Simulation summary

crystal & space group & case & functional & result \\
\hline
ordered Mg0.2Hg0.4Cd0.4Te & R3m, rhombohedral & gap: HSE06, wavelength: 589, thickness: 30 & r²SCAN+rVV10 & theoretical Kane energy parameter of the lowest vertical band-to-band transition 6.70 eV \\
SrCd2P2 & P-3m1 & - & r²SCAN & theoretical Kane energy parameter of the lowest vertical band-to-band transition 6.52 eV \\
strontium orthoplumbate & Cmce, orthorhombic & gap: HSE06, wavelength: 589, thickness: 500 & r²SCAN & theoretical Kane energy parameter of the lowest vertical band-to-band transition 0.00 eV \\
Ruddlesden–Popper Sr3V2O7 & I4/mmm & - & r²SCAN+U & theoretical Kane energy parameter of the lowest vertical band-to-band transition 0.00 eV; theoretical absorption onset relative to the band gap 1.96 eV; birefringence at 589 nm 0.214; refractive index at 589 nm 2.61 \\